Formula & Symmetry & Case & Functional & Remark & Calculated band gap [eV] & experimental value \\
\hline
Ag2 Cd2 Ga1 In1 & No. 6 & - & HSE06 & doubtful: it relaxed to a cell whose proportions differ from the given one's by over 8% & 0.00 & - \\
carbon dioxide & No. 60 & at p = 6 GPa & GW (G0W0 from HSE06) & - & 10.88 & - \\
O8 P2 Zn3 & No. 64 & - & HSE06 & - & 5.23 & - \\
Ge5 Sn1 & No. 11 & (001)-plane biaxial strain: +1.5% & r2SCAN & - & 0.00 & - \\
As2 B1 Ga1 Si4 & No. 82 & - & WC & - & 0.00 & - \\
C$_{6}$H$_{6}$INO & No. 4 & at p = 1 GPa & HSE06+D3 & - & 4.27 & - \\
Ca1 Hf1 O5 Si1 & No. 15 & - & TASK & - & 6.71 & - \\
Pb4 S1 Se1 Te2 & No. 8 & - & HSE06 & - & 1.35 & - \\
F6 Rh1 Tl2 & No. 225 & - & r2SCAN & doubtful: the cells may differ in a second way, such as a distortion that only some of them made, so their differences needn't come from the stated change & 0.00 & - \\
HT-TiPtGe & No. 62 & (001)-plane biaxial strain: -2.25% & BLYP & - & 0.00 & - \\
Co2 Cu3 Fe3 & No. 6 & - & HSE06 & - & 0.00 & - \\
Cs2 Li2 O4 Rh1 & No. 71 & (001)-plane biaxial strain: +1% & r2SCAN & - & 0.35 & - \\
IrCu4Ag & P3m1 & +3% uniaxial strain along [11-20] & r²SCAN+SOC & - & 0.00 & - \\
Ag8 Au1 La10 Zn1 & No. 139 & - & BEEF-vdW & - & 0.00 & - \\
TaIr3Al2 & P63/mmc & - & rVV10 & - & 0.00 & - \\
Ir4 Ni1 Ru1 & No. 38 & keeping the RuCo$_{4}$Ni lattice & r2SCAN & - & 0.00 & - \\
F6 Mg1 Sr1 Zn1 & No. 149 & (0001)-plane biaxial strain: +0.5% & DSH & - & 11.85 & - \\
Mo2As2P & Cm & - & HSE06 & - & 0.00 & - \\
Mn2N & Pnnm & +2% biaxial strain in the (001) plane, other dimensions held & MS0 & - & 0.00 & - \\
As2 Hf1 Ti2 Zr1 & No. 65 & - & vdW-DF-cx & - & 0.00 & - \\
Cr1 Nb2 Si6 & No. 21 & - & BEEF-vdW & - & 0.00 & - \\
C$_{3}$H$_{6}$MoN$_{2}$O$_{6}$ & No. 11 & at p = 3 GPa & r²SCAN+rVV10 & - & 2.92 & - \\
orthorhombic barium disilicide & - & - & GLLB-SC & - & 1.67 & band gap = 1.3 eV \\
Ag2 Be1 F4 & No. 121 & - & HSEsol & - & 3.18 & - \\
Co2 Fe1 Rh1 & No. 123 & - & TPSS & - & 0.00 & - \\
C$_{4}$H$_{16}$Cl$_{4}$FeN$_{2}$ & No. 14 & - & LDA & - & 0.00 & - \\
W2Mo2S5Te3 & P3m1 & -2.4% uniaxial strain along [11-20], other dimensions held & PBE0-1/3 & - & 1.73 & - \\
lead bromide & No. 62 & keeping the PbCl$_{2}$ lattice & evGW@r²SCAN & - & 4.27 & - \\
UPt4Cu & F-43m & - & PBEsol+SOC & - & 0.00 & - \\
Au6 Ge1 Sr2 & No. 225 & - & PBEsol & - & 0.00 & - \\
hafnium indium carbide MAX phase & - & [1$\bar{1}$00] axis strained uniaxially by -2% & r2SCAN & - & 0.00 & unstrained Hf2InC (211 MAX phase, P63/mmc): band gap = 0 eV (a metal, no gap) \\
YCoIn5 & P4/mmm & +1.6% uniaxial strain along [001] & LDA & - & 0.00 & - \\